Simulation summary

| crystal | space group | functional | remark | LaAlO3–LaTiO3 mixing energy (Pm-3m endmembers as reference) [meV/atom] |
|---|---|---|---|---|
| La3TiAl2O9 | P-3m1 | PBEsol | doubtful: it includes the strain energy of another functional's geometry | 32.62 |